| Crystal | Space group | Functional | Volume [Å3/atom] |
|---|---|---|---|
| Ga2Al3PBi4 | R3m, No. 160 | r2SCAN | 30 |
| MoAl | P6_3/mmc, No. 194 | PBEsol | 15 |
| Ag2InAlSe4 | I-4, No. 82 | PET-OMAD-S+D3(BJ) (machine-learned potential) | 25 |
| Ba2Cu3O5 | Cmmm | HSE06 | 15 |
| CdMg3Se2STe | Cm | HSE06 | 28 |
| KTaAs2 | I-42d | PET-MAD-S 1.6 (machine-learned potential) | 34 |
| Pt3O8 | R-3, No. 148 | r2SCAN | 11 |
| Al2Te3 | Cc | r²SCAN+D3(BJ) | 32 |